amorphous HfO2 with 6.7 OH per nm², reaction [C4H12NSi]* + Ru(tmm)(CO)3 → [C4H12NSi]Ru(tmm)(CO)2* + CO (Ru(tmm)(CO)3 = tricarbonyl(trimethylenemethane)ruthenium) at a full inhibitor layer of bis(dimethylamino)dimethylsilane (bound by SiMe2(NMe2)2 + H* → SiC4H12N* + C2H7N; 1.7 per nm²), less one molecule per cell,, 1.19 nm² cell, gas at 10 Pa by transition-state theory on r2SCAN+rVV10 (remark: not checked against measurements; an unconfirmed saddle; one patch of a glass that a learned potential made; with estimated vibrations) → log10(net TOF / s⁻¹) at 150 °C, without competing reactions -19.7, log10(net TOF / s⁻¹) at 250 °C, without competing reactions -16.0, log10(net TOF / s⁻¹) at 350 °C, without competing reactions -13.4